- NaGe2N3 [Cmc21]: optB88-vdW calculated lowest direct bandgap 2.521 eV
- PbHg2ZnTe4 [P1]: PBEsol mass density 7.647 g cm⁻³, avg. NN distance rNN 2.747 Å, lattice constant a 7.815 Å, b 8.393 Å, unit-cell edge length c 8.842 Å